Computed values

cubic lithium aluminide (Fd3̄m, no. 227), antisite Al on the Li sublattice (Al_Li)
functional: r2SCAN + defect scattering theory
remark: not checked against measurements
Δρ0/c in the dilute limit: 16.1 μΩ cm per at.%